Calculations on the Sn_{Hf} defect in monoclinic HfO2 (defects of charge -2 at 1 x 10^20 /cm^3, no scattering by free electrons or holes, axis convention c > b > a) with PBEsol (partly with r2SCAN force constants) + T-matrix and Boltzmann transport (remark: the same calculation in r2SCAN missed its lab check on dopants that give free carriers; the defect's scattering is probably a little low; the host's anharmonic force constants fit less well than usual) yield a lattice thermal conductivity κ_lat in the [100] direction at 300 K of 11.0 W/(m·K), a phonon thermal conductivity in the b direction at 300 K of 12.6 W/(m·K) and a κ_lat normal to the ab plane at 300 K of 9.41 W/(m·K).
With HSE06 on r2SCAN geometries, we obtain for an O atom (bonded to 2 In, 1 Ga and 1 Zn; 2.52 Å from the defect) at an O vacancy (charge 0; the missing O was bonded to 2 In, 1 Ga and 1 Zn; nearest metals Zn at 1.5 Å, Ga at 1.6 Å, In at 2.3 Å, In at 2.6 Å and Zn at 3.8 Å) in amorphous InGaZnO4 of low density (5.53 g/cm³) (remark: such values missed their lab check; a learned potential made the glass) a ¹⁷O quadrupolar coupling constant C_Q of 4.22 MHz.
With DFT-r2SCAN, we obtain for an O atom (bonded to 1 In and 2 Zn; 2.84 Å from the defect) at interstitial H (charge -1; as H on metal; nearest metals In at 1.8 Å, In at 2.1 Å, Ga at 3.3 Å, Zn at 3.4 Å and In at 3.6 Å) in amorphous In-Ga-Zn oxide (In:Ga:Zn = 2:2:1) (remark: not checked against measurements; a learned potential made the glass; usually not the lowest form at this charge; without the cell's charged background, about 0.2 eV higher per unit of positive charge; with the core hole its sign may differ) an initial-state ΔBE(O 1s) vs. the O mean in the defect-free film of -0.68 eV and an initial-state O 1s core-level shift (CLS) from the same atom's binding energy in the pristine structure of -0.07 eV.
Calculations on an O atom (in a molecule with no bond to the surface; bonded to C and Si; accepting an H bond from O; one of 3 alike) of intact adsorbed SiPh(OMe)3 on (101) face of alpha-cristobalite SiO2 carrying 4.9 hydroxyls per square nanometre as single silanols (θ = 0.61 nm⁻²) with r2SCAN ΔSCF on r2SCAN+rVV10 geometries (remark: its lab check passed, but had no case like this) yield an E_B(O 1s) (adsorbate-free surface E_vac = 0, calibrated to one experimental line) of 538.58 eV, an O 1s binding energy shift relative to the substrate peak of 0.61 eV, an initial-state part of BE(O 1s) − BE(substrate O 1s) of 0.70 eV and a final-state term of ΔE_B(O 1s) relative to the substrate peak of -0.09 eV.